Computed values

Compound  Symmetry  Theory  Volume [Å³/atom]
MoPd3  R-3m  PET-MAD-S 1.6 (machine-learned potential)  15.1